Simulation summary

Q: What does r2SCAN with HSE06's shift give for glassy Ge₆Sb₄₂Te₂₀Se₃₂ (remark: a learned potential made the glass; this method failed a lab check: Tauc gap, between like materials)?
A: The calculated Tauc gap is 0.777 eV.

Q: What does r2SCAN+rVV10 give for glassy (Y₂O₃)₀.₂₀₈(Ta₂O₅)₀.₁₈₁(TiO₂)₀.₃₆₁(HfO₂)₀.₂₅ (remark: a learned potential made the glass)?
A: The density is 6.616 g/cm³, the Young's modulus is 119 GPa, the mean coordination of the cations is 6.25, the mean bond length is 2.112 Å and the formation energy is -3.49 eV/atom.

Q: What does r2SCAN with HSE06's shift give for glassy Hf₀.₆₅Zr₀.₂₆La₀.₀₉O₀.₉₁₇N₀.₆₉₂ (remark: a learned potential made the glass)?
A: The calculated Tauc gap is 3.26 eV and the refractive index at 633 nm is 2.483.

Task: estimate the r²SCAN result for a-Hf₀.₉₂La₀.₀₈O₁.₉₆ (remark: a learned potential made the glass).
Answer: static dielectric constant 19.9

Task: estimate the r2SCAN+rVV10 result for glassy (ZnO)₀.₇₀₁(In₂O₃)₀.₂₉₉ (remark: a learned potential made the glass).
Answer: density 6.273 g/cm³, Young's modulus 99.0 GPa, mean coordination of the cations 4.79, mean bond length 2.076 Å and formation energy -1.65 eV/atom

Task: estimate the r²SCAN result for amorphous La51Si49 oxide (remark: a learned potential made the glass).
Answer: formation energy -3.369 eV/atom

Q: What does r2SCAN+rVV10 give for amorphous Hf52Ti37Ta11 oxide (remark: a learned potential made the glass)?
A: The density is 7.441 g/cm³, the Young's modulus is 137 GPa, the mean coordination of the cations is 6.17, the mean bond length is 2.042 Å and the formation energy is -3.49 eV/atom.

Q: What does r2SCAN+rVV10 give for glassy (BaO)₀.₂₃(TeO₂)₀.₇₇ (remark: a learned potential made the glass)?
A: The density is 5.433 g/cm³, the Young's modulus is 35.8 GPa, the mean coordination of the cations is 4.85, the mean bond length is 2.279 Å and the formation energy is -1.53 eV/atom.

Q: What does r2SCAN with HSE06's shift give for glassy Ge₈As₃₉Se₄₆S₇ (remark: a learned potential made the glass; this method failed a lab check: Tauc gap, between like materials)?
A: The calculated Tauc gap is 1.49 eV.

Task: estimate the r2SCAN+rVV10 result for glassy As₁₄Se₈₆ (remark: a learned potential made the glass).
Answer: density 4.186 g/cm³, Young's modulus 11.1 GPa, mean coordination 2.14, mean bond length 2.383 Å and formation energy 0.0510 eV/atom

Q: What does r²SCAN give for glassy Si₀.₆₄Al₀.₃₁B₀.₀₅O₀.₅₉₃N₀.₈₁₈ (remark: a learned potential made the glass)?
A: The static dielectric constant is 7.60.

Task: estimate the r2SCAN with HSE06's shift result for glassy Si₀.₈₆Ca₀.₁₄O₁.₁₁₁N₀.₄₉₉ (remark: a learned potential made the glass).
Answer: calculated Tauc gap 5.63 eV and refractive index at 633 nm 1.687